With RPBE//rev-vdW-DF2, we obtain for the VSi2 (10-13) surface (space group No. 180) (outer planes as cut: Si/V2/Si/Si2 at depths of 0.0/0.3/0.7/1.0 Å) (remark: not checked against measurements) a specific surface energy (at mid-range chemical potentials) of 2.45 J m-2.
Calculations on a cobalt atom occupying a gallium lattice site (CoGa) in wurtzite GaN (charge 0, spin 2, about Cs symmetry, nucleus: Ga with 4 N at 1.94 to 1.96 Å, 3.18 Å from the atom with the most spin) with DD-PBE0 on HSE06 geometries (remark: the isotropic part lacks core polarization) yield an isotropic hf interaction constant a of ⁶⁹Ga of 3.85 MHz and a dipolar hyperfine coupling T(⁶⁹Ga) (A∥ = A_iso + 2T) of 1.43 MHz.
With transition-state theory on HSE06-D3(BJ)//r2SCAN+rVV10, we obtain for the reaction W(CO)6 → W(CO)5* + CO (neutral ligand's displacement) on alpha-cristobalite SiO2 (101) surface, single silanol coverage 4.9 /nm² (1.63 nm² slab cell) (remark: not checked against measurements) a log10[k(300 °C)/s⁻¹], starting from the adsorbed state of -0.4 and a log10[k(400 °C)/s⁻¹], starting from the adsorbed state of 1.6.
With DD-PBE0 on HSE06 geometries, we obtain for Ga on Al's site in alpha-Al2O3 (space group R-3c) (charge -1, spin 1/2, about C3 symmetry, nucleus: O with 4 Al at 1.82 to 2.03 Å, 4.2 Å from the atom with the most spin, mean of 3 alike) (remark: this charge is never the stable one; the sign means little, as η is near 1) a nuclear quadrupole coupling constant of ¹⁷O of 2.17 MHz.
With rev-vdW-DF2, we obtain for the reaction H2* + F* → HF* + H* on Ir(111) precovered with 7.8 F per nm² (simulation cell of 1.03 nm² in the surface plane) (remark: this method missed its lab check on clean surfaces' barriers; an adsorbed state may be short-lived) an Ea relative to separately adsorbed reactants of 0.12 eV.
With ωB97M-V/SMD//B3LYP-D4 with 12 explicit outer waters plus a DLPNO-CCSD(T) correction found without them, we obtain for the stepwise complex formation [SnF5(H2O)]⁻ + F⁻ ⇌ [SnF6]²⁻ + H2O in water (remark: the same calculation in ωB97M-V/SMD missed its lab check; the method's mean absolute error on like measurements is 2.3 log units) a log₁₀ K_bind (25 °C) of 2.0.
Calculations on the reaction MoO2Cl2 → MoOCl2* + O* on Ru(0001), with a quarter layer of O in hcp hollows (2×2) (1.01 nm² cell) with r2SCAN+rVV10 (remark: this method missed its lab check on barriers; a higher saddle may lie on the way) yield an activation barrier relative to the adsorbed state of 0.64 eV and an apparent barrier (transition state vs. separated reactants) of -1.86 eV.
Calculations on the isolated neutral V–Ag diatomic system (lowest electronic state found, relative to the separated-atom limit) with scalar-relativistic MP2 (remark: not checked against measurements) yield an interatomic potential energy U(r) at r = 0.3 Å of 7172.4 eV, an interatomic potential energy U(r) at r = 0.35 Å of 4818.5 eV, an interatomic potential energy U(r) at r = 0.4 Å of 3367.9 eV, an interatomic potential energy U(r) at r = 0.45 Å of 2424.0 eV, an interatomic potential energy U(r) at r = 0.5 Å of 1792.5 eV and an interatomic potential energy U(r) at r = 0.6 Å of 1007.1 eV.
With r2SCAN with semicore states, we obtain for an O atom (bonded to 1 In and 2 Ga at 1.80 to 2.14 Å) in non-crystalline In–Ga–Zn oxide with [In]:[Ga]:[Zn] = 1:4:1 (pristine, quenched model 1) (remark: such values missed their lab check; a learned potential made the glass) a ¹⁷O QCC (C_Q) of 5.48 MHz.
With HSE06, we obtain for a carbon divacancy (VC–VC) in 4H-SiC (space group No. 186) (4H polytype, charge +1, spin 1/2, on the hexagonal site of C and the quasi-cubic site of C, about Cs symmetry, nucleus: Si with 4 C at 1.88 to 1.90 Å, 3.05 Å from the atom with the most spin, mean of 2 alike) (remark: the isotropic part lacks core polarization) a Fermi-contact hyperfine coupling a for silicon-29 of -19.7 MHz and a b(²⁹Si) (A∥ = a + 2b) of -2.44 MHz.
With r2SCAN+rVV10 with HSE06 band edges, we obtain for an erbium atom occupying a molybdenum lattice site (ErMo) in 2H-MoS2 (space group No. 194) (remark: the carriers may be the host's own; this method missed its lab check on levels) a zero-phonon energy for electron capture at a centre of charge 0 of 1.31 eV, a Franck-Condon shift dFC for capture of an electron by a center of charge 0 of 0.01 eV and a spectral width of the emission at T = 300 K (e⁻ capture, initial q = 0) of 0.06 eV.
With PBEsol, we obtain for substitutional Re on the Mo site at the 1/2⟨111⟩ screw dislocation in Mo (space group No. 229) (b = 1/2⟨111⟩, line direction ⟨111⟩, defect spacing of 8.1 Å along the line) a nearest-neighbor distance of Re at the dislocation core of 2.63 angstrom, a Loewdin partial charge of the rhenium atom at the dislocation core of 0.15 e, a distance of the lowest-energy site from the dislocation core centre of 1.6 angstrom and a Voronoi excess volume of its most favourable core site before segregation of 3.3 %.
Calculations on a Ga dangling bond (backed by two As and one O) with added H near the interface of Al2O3 on Ga-terminated GaAs(001) (0.7 Å inside GaAs from interface 1, the cation-terminated top GaAs (001) surface capped by Al2O3) with HSE06 (remark: one site in one model) yield a net spin moment of the cell at charge 0 of 0.00 μ_B.
Calculations on AlCl3 on an aminated monoclinic HfO2(001) slab with 3.8 bridging NH2 and 3.8 bridging OH per nm² (intact molecule, surface coverage 0.95 nm^-2) with HSE06-D3//r2SCAN+rVV10 (remark: not checked against measurements; counts from the monomer, though the vapour can be largely dimers; the surface is metastable, as it has a lower form) yield an adsorbate binding energy Eb (more negative = stronger binding) of -2.80 eV.
Calculations on the W(CO)5⁻ + NH3⁺ ion-pair channel of gas-phase W(CO)5(NH3) under electron impact with r2SCAN-D4//ωB97X-D3(BJ) (remark: not checked against measurements) yield a thermochemical threshold at 0 K of 8.99 eV.
With harmonic transition-state theory on RPBE//rev-vdW-DF2, we obtain for the reaction Ir(CH2CHCH)* → Ir* + CH2CHCH* on Al/Ir-terminated IrAl(110) a log10(k1/s⁻¹), forward step, T = 200 °C of -2.0, a log10(k1/s⁻¹), forward step, T = 300 °C of 0.7, a log10(k1/s⁻¹), forward step, T = 400 °C of 2.6 and a log10 of the backward rate constant in site⁻¹ s⁻¹ at 300 °C and unit coverages of 9.1.
Calculations on the gas-phase oxidative addition RhCl(CO) + CH3OH → RhH(CH3O)Cl(CO) with ωB97X-D3(BJ) yield an O–H distance in the product (broken bond) of 2.66 angstrom, a Mayer's bond order for the ruptured oxygen-hydrogen bond in the reaction product of 0.00, a newly formed Rh–O bond distance in the product of 1.97 angstrom, a Mayer bond index for the Rh-O bond formed in the product of 0.69, a newly formed Rh–H bond distance in the product of 1.49 angstrom and a Mayer bond index for the Rh-H bond formed in the product of 0.93.
Calculations on an O atom (bonded to C, and to Ti of the surface) of intact adsorbed HCOOH on TiO2(101) (anatase, clean surface) (adsorbed at an areal density of 0.86/nm²) with PBEsol ΔSCF on r2SCAN+rVV10 geometries (remark: not checked against measurements) yield an O 1s core-electron binding energy shift (ΔCEBE) relative to O bound to C in an isolated HCOOH molecule of -0.70 eV.
With r2SCAN + defect scattering theory, we obtain for H substituting for Si in an off-center position in PtSi (space group No. 62) (remark: not checked against measurements; the crystal distorts easily, so it may depend on the cell) a direction-averaged residual resistivity per atomic percent in the dilute limit of 14.2 μΩ cm per at.%.
Calculations on CF2-adsorbed hydroxylated bixbyite Y2O3 (111) surface, 3.1 bridging OH groups/nm² (coverage 0.52 per nm², reacted: split into CO (with O from the surface, on Y) and 2 × F (on Y), 2 C-F bonds opened) with ωB97M-V//r2SCAN+rVV10 (remark: not checked against measurements; other products may be lower) yield an E_ads for reactive adsorption from the gas phase (negative if exothermic) of -5.36 eV.
With LAK on r2SCAN geometries, we obtain for an H atom (neighbours Zn at 1.68 Å (which has 2 O), In at 1.90 Å (4 O); nearest O at 2.78 and 2.80 Å) at an O vacancy holding one H (charge 0; as H on metal; the missing O was bonded to 1 In and 2 Zn; nearest metals Zn at 1.9 Å, In at 2.4 Å, Zn at 2.9 Å, Ga at 3.1 Å and Ga at 3.4 Å) in amorphous InGaZnO4 of low density (5.24 g/cm³) (remark: not checked against measurements; a learned potential made the glass; the structure isn't a minimum in HSE06; this form is never the stable one in HSE06) a ¹H isotropic hyperfine coupling constant of 44.1 MHz, an A_min(¹H) (hyperfine principal value of smallest magnitude) of 39.2 MHz, an intermediate-magnitude principal value of the ¹H hyperfine tensor of 41.3 MHz and a strongest principal hyperfine coupling to the hydrogen-1 nucleus of 51.7 MHz.
Calculations on an O atom (of a hydroxyl; neighbours In at 2.09 Å (which has 6 O), In at 2.15 Å (6 O); H at 1.002 Å; 1.0 Å from the defect) at interstitial H (charge +1; as a hydroxyl; nearest metals In at 2.5 Å, In at 2.5 Å, In at 3.0 Å, In at 3.0 Å and In at 3.0 Å) in non-crystalline In–Ga–Zn oxide with [In]:[Ga]:[Zn] = 5:1:3 (broadened by 1 eV, energy scale aligned to the experimental peak of ZnO) with LAK with a full core hole on r2SCAN geometries (remark: such values missed their lab check; a learned potential made the glass) yield a leading-edge position of the O K-edge XAS at σ_abs = 0.25 Mb of 532.96 eV, a normalized first moment of the O K-edge XAS spectrum over 528–548 eV of 539.22 eV, an O K-edge XANES peak energy (peak 1 of 3) of 535.2 eV, an energy position of oxygen K-edge XANES peak 2 of 3 of 537.5 eV and an O K-edge XANES peak position (peak 3 of 3) of 539.7 eV.
Calculations on the reaction of the F⁻ anion with Si(OH)3–OSi(OH)3 (model compound for SiO2) that cleaves the Si–O linkage in water (plus 3 explicit H2O, etchant conc. 1 M, proceeding associatively) with DLPNO-CCSD(T)/CBS//B3LYP-D4 plus ωB97M-V/SMD solvation (remark: this method missed its lab check; the change with temperature is unreliable) yield a log10 of the per-bond transition state theory rate in s⁻¹ at 80 °C in 1 M etchant of 3.1.
With rev-vdW-DF2//r2SCAN+rVV10, we obtain for the reaction MoF6 → MoF6* (between the inhibitors) at a full inhibitor layer of butanal (bound by butanal → C4H7O* + ½ H2; 5.6 per nm²), less one molecule per cell, on clean TiN(100) surface (lateral cell area: 1.78 nm²) (remark: not checked against measurements; a lower path may exist; the top may be a constrained point on the way into the layer) an apparent barrier (transition state vs. separated reactants) of -0.96 eV and an activation barrier relative to the adsorbed state of 1.79 eV.